## TaMo (Cmmm)
r2SCAN+rVV10 results
work of adhesion Wad on MgO(001) (r2SCAN+rVV10): 1.71 J/m^2

## ZrTe3 (P21/m)
r2SCAN+rVV10 results
work of adhesion Wad on MgO(001) (r2SCAN+rVV10): 0.37 J/m^2
γ_int with MgO(001) (r2SCAN+rVV10): 1.09 J/m^2

## Ti6Ge5 (Ibam)
r2SCAN+rVV10 results
work of adhesion Wad on MgO(001) (r2SCAN+rVV10): 0.80 J/m^2
r2SCAN+rVV10 wetting ratio with MgO(001): 0.21

## VPd₂ (Immm)
r2SCAN+rVV10 results
work of adhesion Wad on MgO(001) (r2SCAN+rVV10): 0.83 J/m^2
γ_int with MgO(001) (r2SCAN+rVV10): 2.66 J/m^2
r2SCAN+rVV10 wetting ratio with MgO(001): 0.19

## Cd₂Ge₂As₃N (C2), partner: MgO(001), face: (0 0 1)
r2SCAN+rVV10 results
work of adhesion Wad on MgO(001) (r2SCAN+rVV10): 0.45 J/m^2
r2SCAN+rVV10 wetting ratio with MgO(001): 0.24

## Ni2Pd13 (P-1)
r2SCAN+rVV10 results
work of adhesion Wad on MgO(001) (r2SCAN+rVV10): 1.05 J/m^2
γ_int with MgO(001) (r2SCAN+rVV10): 2.36 J/m^2
r2SCAN+rVV10 wetting ratio with MgO(001): 0.25